DFT results

At the r2SCAN level, an O atom (bonded to 3 Ga and 1 Zn; 3.61 Å from the defect) at an O vacancy holding one H (charge +1; as H on metal; the missing O was bonded to 2 In and 1 Ga; nearest metals Ga at 1.8 Å, In at 2.3 Å, In at 2.4 Å, Ga at 3.3 Å and Zn at 3.4 Å) in low-density amorphous InGaZnO4 (4.75 g/cm³) (remark: not checked against measurements; a learned potential made the glass; without the cell's charged background, about 0.2 eV higher per unit of positive charge; with the core hole its sign may differ) shows an O 1s binding energy shift without final-state effects, relative to the O average in the defect-free film of 1.26 eV and an initial-state ΔBE(O 1s) vs. the same atom without the defect of 0.01 eV.